[DFT (r2SCAN)] orthorhombic Mg2Au3Al (Cmmm): elastic constant (C11) = 174 GPa, elastic constant (C12) = 55.8 GPa, elastic constant (C13) = 93.8 GPa, elastic constant (C22) = 146 GPa, elastic constant (C23) = 95.4 GPa, elastic constant (C33) = 120 GPa
[DFT (r2SCAN)] α-PbO2-type GeO2: elastic constant (C44) = 139 GPa, elastic constant (C55) = 156 GPa, elastic constant (C66) = 178 GPa
[DFT (r2SCAN)] monoclinic Co2Rh2Ir3 (C2/m): elastic constant (C44) = 195 GPa, elastic constant (C55) = 144 GPa, elastic constant (C66) = 131 GPa, elastic constant (C15) = -12.9 GPa, elastic constant (C25) = -22.4 GPa, elastic constant (C35) = 58.9 GPa
[r2SCAN+U] orthorhombic NaMnO2: elastic constant (C11) = 350 GPa, elastic constant (C12) = 48.4 GPa, elastic constant (C13) = 64.9 GPa, elastic constant (C22) = 130 GPa, elastic constant (C23) = 47.2 GPa, elastic constant (C33) = 215 GPa